Calculated properties

Compound  System  Theory  Remark  Initial-state Zn 1s binding energy relative to the average for zinc in the defect-free film [eV]  ΔEB(Zn 1s, initial state) with respect to the same site in the defect-free cell [eV]
non-crystalline InGaZnO4 formed by cooling at 270 kelvin per picosecond  Zn atom (bonded to 3 O; to 4 O without the defect; 2.52 Å from the defect) at an O vacancy holding one H (charge -1; as H on metal; the missing O was bonded to 1 In, 1 Ga and 2 Zn; nearest metals Ga at 1.9 Å, Zn at 2.4 Å, Zn at 2.5 Å, In at 2.9 Å and Ga at 3.4 Å)  r²SCAN  not checked against measurements; a learned potential made the glass; it may ionize in a larger cell; metals trap two of the electrons, and in HSE06 such forms are almost never as stable as charge +1; without the cell's charged background, about 0.2 eV higher per unit of positive charge; with the core hole its sign may differ  0.84  0.55
a-In–Ga–Zn–O with cation ratio In:Ga:Zn = 1:3:6  Zn atom (with a share of the trapped electrons; neighbours O at 2.02, 2.05 and 2.07 Å; nearest metal Zn at 2.51 Å; 5.13 Å from the defect) at interstitial H (charge -1; as a hydroxyl; nearest metals Zn at 2.5 Å, Zn at 2.6 Å, Zn at 2.7 Å, Ga at 2.8 Å and Ga at 2.8 Å)  r²SCAN  not checked against measurements; a learned potential made the glass; metals trap two of the electrons, and in HSE06 such forms are almost never as stable as charge +1; without the cell's charged background, about 0.2 eV higher per unit of positive charge; with the core hole its sign may differ  0.87  0.99